1. the gas-phase oxygen transfer RuCl4 + N2O → RuOCl4 + N2: transition-state theory with Eckart tunneling on PW6B95-D3(BJ)//ωB97X-D3(BJ) (remark: the same calculation in ωB97M-V missed its lab check on rates; a ground state's spin is unsure; spin-contaminated; a far lower saddle may exist) decadic logarithm of the reaction rate constant in cm³ per molecule per second at 100 °C in the high-pressure limit -35.8, decadic logarithm of the reaction rate constant in cm³ per molecule per second at 200 °C in the high-pressure limit -30.9, decadic logarithm of the reaction rate constant in cm³ per molecule per second at 300 °C in the high-pressure limit -27.7, decadic logarithm of the reaction rate constant in cm³ per molecule per second at 400 °C in the high-pressure limit -25.4
2. α-cristobalite SiO₂(101) slab bearing 4.9 single silanols (≡Si-OH) per square nanometer of surface, band of the C-C stretch of CH3 bonded to C (mixed with the rock of CH3 bonded to C; antisymmetric N-C stretch of CH2 bonded to C and N; the 3rd highest in wavenumber of 3 such; one mode per cell) at the reacting site after the step O-H* + SiMe3(NEt2) → O-SiMe2(NEt2)* + CH4, simulation cell of 1.6 nm²: rev-vdW-DF2 (remark: the product may have lower forms) avg. bond length (stretching bonds) 1.527 Å
3. Al(CH₃) adsorbed on (110)-oriented, Al/Rh-terminated RhAl after predeposition of 9.9 Al atoms per nm², A = 1.01 nm²: rev-vdW-DF2 (remark: this method missed its lab check on clean surfaces) energy of formation from Al(s), CH₄(g) and H₂(g) -0.39 eV, adsorption energy relative to that on the clean surface (positive = destabilized) 0.56 eV
4. bare 2×1-reconstructed diamond(100), dimers symmetric, following chlorine adsorption to 7.9 × 10¹⁴ cm⁻², cell area 1.01 nm²: r2SCAN+rVV10 (remark: from a provisional projection; r2SCAN+rVV10's magnetism here may be an artefact) average Cl–C ICOHP of added Cl bonded to 1 C -8.85 eV, avg. Cl-C bond order from ICOBI, added Cl on 1 C 0.99
5. indium gallium oxide (amorphous, 3 In per 1 Ga), O atom (bonded to 3 In and 1 Ga; 3.77 Å from the defect) at interstitial H (charge -1; as H on metal; nearest metals In at 1.8 Å, In at 1.9 Å, In at 2.9 Å, In at 3.2 Å and In at 3.3 Å): r2SCAN meta-GGA (remark: not checked against measurements; a learned potential made the glass; usually not the lowest form at this charge; without the cell's charged background, about 0.2 eV higher per unit of positive charge; with the core hole its sign may differ) O 1s BE shift (initial state only) vs. mean O BE of the defect-free film -0.66 eV, initial-state O 1s core-level binding energy shift relative to the same atom in the defect-free structure -0.07 eV
6. wurtzite AlN in P63mc, Pt on Al's site, net spin 1 μB at charge -2 and 0 μB at charge -3: DD-r2SCAN + one-dimensional multiphonon theory with HSE06 coupling (remark: the carrier changes its orbital on the way; such values missed their lab check badly, and real capture can be far faster) direct MPE electron capture cross section at 300 K (initial charge -2) 2.1e-21 cm²
7. Zn in place of one Si atom 5.4 Å below the Si-terminated C49-TiSi2(021) surface, axes a < c < b: rev-vdW-DF2 (remark: this method missed its lab check on pure metals; the real surface would probably be partly covered by its own adatoms) energy to replace one silicon atom with zinc using the elemental solids as reservoirs 0.59 eV
8. *HCOOH → *COOH + *H on C₆H₆*-precovered Mo(110), 1.7 C₆H₆* nm⁻², A = 1.75 nm²: rev-vdW-DF2 (remark: this method missed its lab check on clean surfaces' barriers; the barrier may be too high, as the path starts above the reactants' lowest state; the clean surface's cell may differ in width) TS energy shift, covered minus clean surface, gas-referenced -0.07 eV
9. clean α-Al₂O₃(0001), C atom (bonded to 3 H and O; one of 4 alike) of intact adsorbed Ti(OMe)4, surface concentration Γ = 0.73 nm⁻²: r2SCAN+rVV10 bond length d(C-H) 1.09 Å, bond length d(C-O) 1.43 Å, height relative to the topmost heavy atom of the surface before adsorption 2.9 Å
10. MgO in Fm-3m, no. 225, Na–B complex (Na_Mg–B_Mg), charge +1, spin 1/2, about C1 symmetry, nucleus: Mg with 6 O at 2.02 to 2.15 Å, 2.02 Å from the atom with the most spin: r2SCAN on HSE06 geometries Voronoi atomic spin population ρ -0.005 electrons
11. decomposition of adsorbed Ni(CH₃N(CH₃)CH₂C(CH₃)O) to an adsorbed Ni atom and adsorbed CH₃N(CH₃)CH₂C(CH₃)O on the Al-terminated (100) surface of NiAl: harmonic transition-state theory on optB88-vdW//rev-vdW-DF2 (remark: the same calculation in rev-vdW-DF2 missed its lab check on barriers; an earlier saddle may be higher) log10 k_fwd (s⁻¹) at 200 °C 7.2, log10 k_fwd (s⁻¹) at 300 °C 8.1, log10 k_fwd (s⁻¹) at 400 °C 8.7, log10 of the reverse rate coefficient in s⁻¹ per surface site at 300 °C, for unit coverages of the reacting species 4.8
12. a 3-atom Pd cluster on monolayer MoTe2, lowest form found, unreacted with the surface: rev-vdW-DF2 (remark: the same calculation in r2SCAN+rVV10 missed its lab check; a much lower form may have been missed; rests on an intact structure that is metastable against reacting with the surface) cluster binding energy per atom vs. separated adatoms on the surface (positive = bound) 0.14 eV, energy to remove one atom from the cluster as an isolated adatom 0.54 eV, formation energy per metal atom (reference: bulk metal) 1.37 eV, E_bind per atom, free-atom reference (positive = stable) 2.66 eV
13. bulk AgCl in Fm-3m, etch reaction AgCl(s) + C2H6(g) → Ag(C2H5)(g) + HCl(g): rev-vdW-DF2//r2SCAN+rVV10 (remark: only r2SCAN+rVV10 has a lab check's verdict) overall reaction energy per atom removed 3.34 eV
14. otherwise H-covered Si(110), band of the bend of SiH bonded to Ge and two Si (2 modes per cell) at the reacting site after the step Br* + H* → HBr(g) (at two bonded surface atoms (Ge-Br and Ge-H)), 1.3 nm² cell: r2SCAN+rVV10 (remark: the product may have lower forms) harmonic wavenumber of the lowest mode in the band 609 cm^-1, highest harmonic frequency in the band 642 cm^-1
15. magnesium- and zirconium-codoped wurtzite AlN, with 8.33% and 8.33% of cation sites occupied, respectively, (0001) thin film, 0% epitaxial strain, one Al₄₀Mg₄Zr₄N₄₈ SQS supercell, lowest unconstrained path found for ferroelectric switching of 48 f.u.: r2SCAN+rVV10 (remark: not checked against measurements) ferroelectric switching energy barrier 82.3 meV per formula unit
16. polar o-ZrO₂ with 12.5% of the cations replaced by Ti, (111) layer under equibiaxial strain of 0%, one Zr₂₈Ti₄O₆₄ special quasi-random cell, domain-wall-free polarization reversal through the tetragonal phase: r2SCAN+rVV10 (remark: not checked against measurements) ferroelectric switching energy barrier 36.5 meV per formula unit, relative energy of the reversed state (initial state = 0, dopants not redistributed) 4.0 meV per formula unit, Ps along c (ΔP/2) 51.8 μC/cm², out-of-plane spontaneous polarization 30.2 μC/cm²